crystal	symmetry	case	method	remark	result	observed
Cs3HgH4F	I4/mcm	-	HSE	-	computed band gap 4.5 eV	-
barium indium iodide Ba3In2I8	C2	-	r2SCAN+rVV10	-	change of the mean refractive index with pressure 60.44 10⁻³ per GPa; largest stress-optic coefficient 42.38 per TPa; largest acousto-optic figure of merit for longitudinal sound 127.5 10⁻¹⁵ s³/kg; largest Brillouin figure n⁷p²/ρv 1464.9 10⁻⁹ m² s/kg	-
CaHg5TlF	P4/nmm	-	r2SCAN+rVV10	-	net magnetic moment 0.0 μB per atom	-
CaMgPd intermetallic	P-62m	wavelength: 633, thickness: 10	r2SCAN, for the best-conducting or the mean polarisation	-	energy of the lowest plasmon for the best-conducting or the mean polarisation 8.82 eV	-
Ti2BN	Cmcm	-	PBEsol, fully quasi-harmonic	-	mean linear thermal expansion at 300 K in the full quasi-harmonic approximation by PBEsol 6.0 10⁻⁶/K	-
lanthanum iron beryllium boride LaFeBeB	Pc	-	r2SCAN+rVV10	-	formation energy 0.0 eV per atom	-
Au3Cd intermetallic	Pm-3m	-	GGA-PBEsol	-	phonon-limited resistivity at 300 K along the best direction 5.76 μΩ cm; ratio of the highest to the lowest resistivity by direction 1.00; phonon-limited resistivity at 77 K by Ziman's formula 1.30 μΩ cm; rise of the phonon-limited resistivity with temperature at 300 K 0.34 % per K; Drude lifetime of the electrons at 300 K 12.3 fs; plasma energy in PBEsol 8.32 eV	-
tin hypothiodiphosphate (Sn2P2S6)	Pc	-	r2SCAN+rVV10	-	density 3.50 g/cm³; energy above competing phases -26 meV/atom; cohesive energy 3.68 eV/atom	density 3.56 g/cm³
sodium trichloride (NaCl3)	R-3m	-	r²SCAN	-	static dielectric constant 16	-
BSeBr	Pnma	-	r2SCAN+D4	-	formation energy -0.3 eV per atom	-
SiOF2	Pnma	-	r2SCAN+rVV10	-	volume 13 Å³ per atom	-
NaSrTi2VSiO10	C2	-	r²SCAN	-	net magnetic moment 0.0 μB per atom	-
Cs2ZrH4F2	I4/mmm	-	the Bethe-Salpeter equation (on r2SCAN's bands)	-	binding energy of the lowest singlet exciton by the Bethe-Salpeter equation 2.288 eV; height of the first bright exciton above the lowest singlet 0.000 meV; total oscillator strength of the first bright exciton 0.49 per nm³; best-polarised oscillator strength of the first bright exciton 0.7 per nm³; height of the lowest singlet exciton above the lowest triplet 361.5 meV	-
K2SiP2	Ibam	-	r2SCAN+rVV10	-	formation energy -0.6 eV per atom	-
scandium hafnium oxide Sc2HfO	P6_3/mmc	-	r²SCAN	-	density 6.91 g/cm³; energy above competing phases 33 meV/atom; cohesive energy 5.89 eV/atom; states at Fermi level 0.81 per eV per atom	-
LuSeBr	Pmmn	-	r2SCAN+D4	-	density-of-states mass of the electrons 0.96 mₑ; electrons' least distance to the next band, among the states near their edge 0.00 eV; electron mass in the lightest direction 0.42 mₑ; electron mass in the heaviest direction 1.24 mₑ; electrons' distance to the next band at their edge 0.86 eV; density-of-states mass of the holes 1.50 mₑ	-
RaTeI	C2/m	-	r2SCAN+rVV10 with independent particles and HSE06's gap, where absorption reaches 1 per μm	-	photon energy at which absorption reaches 1 per μm 1.63 eV	-
NaGeAsTe3	P3m1	-	r2SCAN+rVV10	-	static dielectric constant 219	-
erbium nickel silicide ErNiSi2	Cmcm	-	r2SCAN+rVV10	4f moments left out	net magnetic moment 0.0 μB per atom	-
silver iron selenide AgFeSe2	P-4m2	-	r2SCAN+rVV10	-	density-of-states mass of the electrons 2.49 mₑ; electron mass in the lightest direction 1.85 mₑ; electron mass in the heaviest direction 4.30 mₑ; electrons' distance to the next band at their edge 0.41 eV; density-of-states mass of the holes 2.65 mₑ; hole mass in the lightest direction 0.66 mₑ	-
CaIn2Sn	P4/mmm	-	r2SCAN, from the optical spectrum	-	plasma energy of the free electrons 7.77 eV	-
PbBeGeO4	I-4	-	HSE	-	electronic permittivity 3.71; lowest optical vibration at Γ 48 cm⁻¹; highest vibration at Γ, with the longitudinal shift 900 cm⁻¹; mean frequency of the polar vibrations 51 cm⁻¹	-
KNaAl2Se4	C2	-	r2SCAN+rVV10	-	density 3.30 g/cm³; energy above competing phases 41 meV/atom; cohesive energy 3.78 eV/atom	-
K2PbGeH6	Pm	-	r2SCAN+rVV10	-	formation energy -0.1 eV per atom	-